Simulation summary

formula & theory & remark & result \\
\hline
single Mn adatom on the Rh(111) surface & transition-state theory on PBEsol & the same calculation in r2SCAN+rVV10 missed its lab check on barriers; only a scale, as the barrier is under 3 kT & hopping rate per path in the easiest direction at 400 °C 2e+11 s⁻¹ \\
single Na adatom on the Mo(100) surface & transition-state theory on RPBE with PBEsol's prefactor & the same calculation in r2SCAN+rVV10 missed its lab check on barriers; only a scale, as the barrier is under 3 kT & hopping rate per path in the easiest direction at 250 °C 1.6e+11 s⁻¹; hopping rate per path in the easiest direction at 400 °C 2.8e+11 s⁻¹ \\
a single Zn adatom on Ru(0001) & transition-state theory on r2SCAN+rVV10 & this method missed its lab check on barriers; the program warned about an electronic state; only a scale, as the barrier is under 3 kT & hopping rate per path in the easiest direction at 250 °C 2e+11 s⁻¹; hopping rate per path in the easiest direction at 400 °C 3.3e+11 s⁻¹ \\
adsorbed Al monomer on compressively strained Ag(111) (1.5%, biaxial) & transition-state theory on PBEsol with r2SCAN+rVV10's prefactor & not checked against measurements; only a scale, as the barrier is under 3 kT & hopping rate per path in the easiest direction at 25 °C 1.5e+11 s⁻¹; hopping rate per path in the easiest direction at 100 °C 2.7e+11 s⁻¹; hopping rate per path in the easiest direction at 250 °C 5.1e+11 s⁻¹; hopping rate per path in the easiest direction at 400 °C 7.2e+11 s⁻¹ \\
a single Mn adatom on monolayer WS2 under 1.5% of biaxial tension & transition-state theory on rev-vdW-DF2 with r2SCAN+rVV10's prefactor & the same calculation in r2SCAN+rVV10 missed its lab check on barriers; a closer site of lower spin may have been missed; functionals disagree on its spin & hopping rate per path in the easiest direction at 25 °C 2.1e+09 s⁻¹; hopping rate per path in the easiest direction at 100 °C 9.9e+09 s⁻¹; hopping rate per path in the easiest direction at 250 °C 5.9e+10 s⁻¹; hopping rate per path in the easiest direction at 400 °C 1.6e+11 s⁻¹ \\
single P adatom on the Ir(111) surface & transition-state theory on RPBE with r2SCAN+rVV10's prefactor & the same calculation in r2SCAN+rVV10 missed its lab check on barriers & hopping rate per path in the easiest direction at 25 °C 19000 s⁻¹; hopping rate per path in the easiest direction at 100 °C 980000 s⁻¹; hopping rate per path in the easiest direction at 400 °C 1e+09 s⁻¹ \\
single Co adatom on the Ta(110) surface whose outermost layer is one-quarter Pb & transition-state theory on r2SCAN+rVV10 & not checked against measurements; the adatom is metastable, as it's lower once it enters or rearranges the surface; functionals disagree on its spin; the added element's arrangement is assumed & hopping rate per path in the easiest direction at 25 °C 1.2e-06 s⁻¹; hopping rate per path in the easiest direction at 100 °C 0.0065 s⁻¹; hopping rate per path in the easiest direction at 250 °C 110 s⁻¹; hopping rate per path in the easiest direction at 400 °C 25000 s⁻¹ \\
single H adatom on the Os(0001) surface & transition-state theory on r2SCAN+rVV10 & this method missed its lab check on barriers & hopping rate per path in the easiest direction at 25 °C 1.7e+11 s⁻¹; hopping rate per path in the easiest direction at 100 °C 4.2e+11 s⁻¹ \\
single Ta adatom on the Pd(111) surface & transition-state theory on RPBE & the same calculation in r2SCAN+rVV10 missed its lab check on barriers; the program warned about an electronic state; the slab's magnetism may be an artefact; the prefactor is assumed, and may be tenfold off & hopping rate per path in the easiest direction at 25 °C 1.5e+11 s⁻¹ \\
single Ti adatom on θ-TaN(0001) carrying a complete NH layer on the next N sites & transition-state theory on RPBE with rev-vdW-DF2's prefactor & the same calculation in r2SCAN+rVV10 missed its lab check on barriers; it has partly or wholly broken a bond of the surface; an idealized termination & hopping rate per path in the easiest direction at 25 °C 2.2e-14 s⁻¹; hopping rate per path in the easiest direction at 100 °C 4.9e-09 s⁻¹; hopping rate per path in the easiest direction at 250 °C 0.0062 s⁻¹; hopping rate per path in the easiest direction at 400 °C 15 s⁻¹ \\
single Nb adatom on the Al(111) surface & transition-state theory on RPBE with r2SCAN+rVV10's prefactor & the same calculation in r2SCAN+rVV10 missed its lab check on barriers; functionals disagree on its spin; only a scale, as the barrier is under 3 kT & hopping rate per path in the easiest direction at 400 °C 2.1e+11 s⁻¹ \\
adsorbed Ni monomer on compressively strained Pt(111) (3%, biaxial) & transition-state theory on PBEsol with r2SCAN+rVV10's prefactor & not checked against measurements & hopping rate per path in the easiest direction at 25 °C 7e+08 s⁻¹; hopping rate per path in the easiest direction at 100 °C 3.8e+09 s⁻¹; hopping rate per path in the easiest direction at 250 °C 2.6e+10 s⁻¹; hopping rate per path in the easiest direction at 400 °C 7.5e+10 s⁻¹ \\
single Mg adatom on bare CoSi2(111), ending in a Si-Co-Si trilayer & transition-state theory on RPBE with r2SCAN+rVV10's prefactor & the same calculation in r2SCAN+rVV10 missed its lab check on barriers & hopping rate per path in the easiest direction at 25 °C 3.2 s⁻¹; hopping rate per path in the easiest direction at 100 °C 980 s⁻¹; hopping rate per path in the easiest direction at 250 °C 670000 s⁻¹; hopping rate per path in the easiest direction at 400 °C 2.5e+07 s⁻¹ \\
single Ta adatom on the Zn(0001) surface & transition-state theory on RPBE with r2SCAN+rVV10's prefactor & the same calculation in r2SCAN+rVV10 missed its lab check on barriers & hopping rate per path in the easiest direction at 25 °C 4.2e-06 s⁻¹; hopping rate per path in the easiest direction at 100 °C 0.018 s⁻¹; hopping rate per path in the easiest direction at 250 °C 240 s⁻¹; hopping rate per path in the easiest direction at 400 °C 46000 s⁻¹ \\
a single Fe adatom on Zr(0001) & transition-state theory on PBEsol & the same calculation in r2SCAN+rVV10 missed its lab check on barriers; the adatom is metastable, as it's lower once it enters or rearranges the surface; functionals disagree on its spin & hopping rate per path in the easiest direction at 25 °C 130000 s⁻¹; hopping rate per path in the easiest direction at 100 °C 4.1e+06 s⁻¹; hopping rate per path in the easiest direction at 250 °C 2e+08 s⁻¹; hopping rate per path in the easiest direction at 400 °C 1.8e+09 s⁻¹ \\
a single Al adatom on W(110) under 1.5% of biaxial compression & transition-state theory on RPBE with r2SCAN+rVV10's prefactor & not checked against measurements & hopping rate per path in the easiest direction at 25 °C 12000 s⁻¹; hopping rate per path in the easiest direction at 100 °C 650000 s⁻¹; hopping rate per path in the easiest direction at 250 °C 6.1e+07 s⁻¹; hopping rate per path in the easiest direction at 400 °C 7.6e+08 s⁻¹ \\